{"formula": "CaMnSb2", "sg": "P4/nmm", "xc": "TASK", "remark": "not the ground state; doubtful", "mean density of states in a window of roughly ±0.4 eV centred on EF [states/eV per atom]": 0.270}
{"formula": "(10-10) hexagonal PdZr6Se2 surface", "sg": "P-62m", "case": "19.3 Å thick film", "xc": "r²SCAN+SOC", "remark": "doubtful: it includes the strain energy of another functional's geometry", "surface energy [J/m^2]": 1.27}
{"formula": "tetragonal Ga3RhLa", "sg": "I4mm", "xc": "HSE06", "mean density of states in a window of roughly ±0.2 eV centred on EF [states/eV per atom]": 0.490}
{"formula": "tetragonal Al3Co8B", "sg": "P422", "xc": "r2SCAN", "mean density of states in a window of roughly ±0.4 eV centred on EF [states/eV per atom]": 0.734, "near-EF spin polarization [%]": -66.74, "largest on-site spin moment [μ_B]": 1.548, "enthalpy of mixing ΔH_mix from the I4/mcm end members Co2B and Co2Al [meV per atom]": 46.37}
{"formula": "tetragonal InPdMg5", "sg": "P4/mmm", "case": "mercury replacing indium (Hg_In), 1 out of 4", "xc": "optB86b-vdW", "mean density of states in a window of roughly ±0.4 eV centred on EF [states/eV per atom]": 0.365}
{"formula": "tetragonal BiCu2AgF8", "sg": "I422", "case": "neutral vacant fluorine site (Va_F), calculated in a cell of 24 atoms", "xc": "SCAN+rVV10", "calculated largest Eg near the Fermi energy [eV]": 1.374, "calculated energy gap between occupied and unoccupied states [eV]": 0.000}
{"formula": "La2ZnTiO6", "sg": "P21/c", "case": "S substituting for O (site 3 of 3), 1 in 24", "xc": "HSE06", "unit-cell parameter a [angstrom]": 5.604, "unit cell dimension b [angstrom]": 5.755, "unit-cell parameter c [angstrom]": 9.727, "average nearest-neighbor distance at the 2-coordinate dopant site [angstrom]": 2.291, "relative change in mean atomic volume [%]": 3.543}
{"formula": "CuAu-I-type Ga2AsSb", "xc": "LDA", "calculated Eg [eV]": 0.00, "measured": "GaAs0.5Sb0.5 (alloy, F-43m): band gap 0.81 eV"}
{"formula": "tetragonal AlRh5Ti4", "sg": "P4/mmm", "xc": "N12", "remark": "doubtful: it includes the strain energy of another functional's geometry", "E_f [eV per atom]": -0.78}
{"formula": "monoclinic SnY4PTe2", "sg": "P2/m", "case": "neutral antisite phosphorus on the tellurium sublattice (P_Te) (site 2 of 2), calculated in a cell of 32 atoms", "xc": "PBEsol", "mean density of states in a window of roughly ±0.4 eV centred on EF [states/eV per atom]": 0.313}
{"formula": "In4Ga3N7", "sg": "R3m", "case": "neutral N vacancy (site 5 of 7), 42-atom cell, from the pure elements", "xc": "PET-OMat-S (machine-learned potential)", "E_f [eV]": 0.76}
{"formula": "RuAl2", "sg": "I4/mmm", "case": "Pb substituting for Ru, 1 in 16", "xc": "HSE06", "remark": "doubtful: it includes the strain energy of another functional's geometry", "ΔE_sub [eV]": 7.12}